{"formula": "Mg4Rh2In3", "sg": "C2/m", "xc": "DFT (r2SCAN)", "states at the Fermi level per eV per atom of its element (Rh 4d)": 0.52, "states at the Fermi level per eV per atom of its element (In 5s)": 0.057, "states at the Fermi level per eV per atom of its element (In 5p)": 0.61}
{"formula": "TiNi7", "sg": "Fm-3m, no. 225", "xc": "DFT (r2SCAN)", "states at the Fermi level per eV per atom of its element (Ti 3d)": 0.34, "states at the Fermi level per eV per atom of its element (Ni 3d)": 1.09}
{"formula": "La6SnAs2Se3", "sg": "C2/m", "xc": "r2SCAN+rVV10", "states at the Fermi level per eV per atom of its element (Se 4p)": 0.054}
{"formula": "ZrAu3Zn2", "sg": "P-3m1, no. 164", "xc": "DFT (r2SCAN)", "states at the Fermi level per eV per atom of its element (Zr 4d)": 1.13, "states at the Fermi level per eV per atom of its element (Au 5d)": 0.089, "states at the Fermi level per eV per atom of its element (Zn 3d)": 0.007}